| crystal | space group | system | theory | result | expt. |
|---|---|---|---|---|---|
| BaCu5S4 | Cm | - | r2SCAN | calculated density 5.11 g/cm3; E_hull (compound itself excluded from the hull) 46 meV/atom; atomisation energy per atom 3.99 eV/atom; DOS at the Fermi level 0.41 per eV per atom | - |
| WC-type RuB | - | - | r2SCAN | calculated density 9.24 g/cm3; E_hull (compound itself excluded from the hull) -58 meV/atom; atomisation energy per atom 6.60 eV/atom; DOS at the Fermi level 0.25 per eV per atom | - |
| Ba1 Cd1 O3 Zn1 | C2/m | - | r2SCAN | calculated density 6.83 g/cm3; atomisation energy per atom 4.07 eV/atom | - |
| ceria (CeO2) | Fm-3m | - | r2SCAN | calculated density 7.11 g/cm3; atomisation energy per atom 6.94 eV/atom | density 7.13 g/cm³ (cubic, polycrystal, 294 K) |
| Cl2 Cs1 Li1 | P4/nmm | - | r2SCAN | calculated density 3.05 g/cm3; E_hull (compound itself excluded from the hull) -4 meV/atom | - |
| Ga1 Ir3 La2 | R-3m | - | r2SCAN | calculated density 13.36 g/cm3; E_hull (compound itself excluded from the hull) 14 meV/atom; atomisation energy per atom 6.15 eV/atom; DOS at the Fermi level 0.39 per eV per atom | - |
| Co2Ni3IrP3 | Amm2 | - | LDA | calculated density 9.81 g/cm3; DOS at the Fermi level 0.24 per eV per atom | - |
| Na3 Ta1 Te4 | P-43m | - | r2SCAN+rVV10 | calculated density 3.03 g/cm3; E_hull (compound itself excluded from the hull) 120 meV/atom; atomisation energy per atom 3.39 eV/atom | - |
| Au1 Pb1 Se3 | I4/mcm | - | r2SCAN+rVV10 | calculated density 8.48 g/cm3; E_hull (compound itself excluded from the hull) 104 meV/atom; atomisation energy per atom 3.20 eV/atom; DOS at the Fermi level 0.03 per eV per atom | - |
| C3 Ga2 Ti4 | R-3m | - | r2SCAN | calculated density 5.30 g/cm3; E_hull (compound itself excluded from the hull) 21 meV/atom; atomisation energy per atom 6.07 eV/atom; DOS at the Fermi level 0.37 per eV per atom | - |
| Ni2ZrAl | Fm-3m | - | r2SCAN | calculated density 6.95 g/cm3; E_hull (compound itself excluded from the hull) -9 meV/atom; atomisation energy per atom 5.25 eV/atom; DOS at the Fermi level 0.78 per eV per atom | - |
| H6 Os1 Zn2 | P21/c | - | r2SCAN | calculated density 6.95 g/cm3; atomisation energy per atom 2.82 eV/atom | - |
| ZrCo2SiC | Cmcm | - | r2SCAN | calculated density 6.88 g/cm3; atomisation energy per atom 6.03 eV/atom; DOS at the Fermi level 0.287 per eV per atom | - |
| Cs1 O2 Rb1 Zn1 | Ima2 | - | r2SCAN | calculated density 5.06 g/cm3; E_hull (compound itself excluded from the hull) 22 meV/atom; atomisation energy per atom 3.13 eV/atom | - |
| Ga2 Pt4 Sb1 Te1 Zr4 | I-4 | spin-unpolarized | r2SCAN | calculated density 10.15 g/cm3; atomisation energy per atom 5.69 eV/atom; DOS at the Fermi level 0.505 per eV per atom | - |
| Ba5 Ni3 O15 Ti2 | P-3m1 | - | r2SCAN+U | calculated density 6.30 g/cm3; E_hull (compound itself excluded from the hull) 27 meV/atom | - |